Calculated properties

| Crystal | Symmetry | Case | Method | Calculated highest occupied to lowest unoccupied eigenvalue gap [eV] |
|---|---|---|---|---|
| ordered MoS0.5Se1.5 | P-6m2 | I(Se) (site 1 of 3), doped with 16.7% iodine | hybrid DFT (HSE06) | 0.000 |